{"formula": "hydroxylated hexagonal La2O3(0001), with 10.0 OH per nm²", "case": "Cl atom (in AlCl2; bonded to Al; accepting an H bond from O; one of 2 alike) of the adsorbed product of the step O-H* + AlCl3 → O-AlCl2* + HCl, coverage 0.83 per nm²", "xc": "r2SCAN ΔSCF on r2SCAN+rVV10 geometries", "remark": "not checked against measurements; one of several forms of this termination; the surface is metastable, as it has a lower form; the product may have lower forms; a little less sure, as it converged slowly", "core-level Cl 2p3/2 binding-energy shift (relative to Cl bonded to Al in gaseous AlCl3) [eV]": -3.41, "final-state (screening) part of the Cl 2p3/2 shift (relative to Cl bonded to Al in gaseous AlCl3) [eV]": -1.08}
{"formula": "hydroxyl-covered monoclinic ZrO2(-111) with a bridging OH density of 4.5 × 10¹⁴ cm⁻²", "case": "Cl atom (in BCl2; bonded to B, and to Zr of the surface; one of 2 alike) of the adsorbed product of the step O-H* + BCl3 → O-BCl2* + HCl, surface coverage 0.75 nm⁻²", "xc": "PBEsol ΔSCF on r2SCAN+rVV10 geometries", "remark": "not checked against measurements; the product may have lower forms", "core-level Cl 2p3/2 binding-energy shift (relative to Cl bonded to B in gaseous BCl3) [eV]": -3.17}